DFT results

compound; case; theory; net moment [μB/atom]
Fe₂Co₃; (0001) surface slab, ~8 Å thick ({111} of the parent cubic lattice), outermost Co replaced by Ni; optB88-vdW; 1.90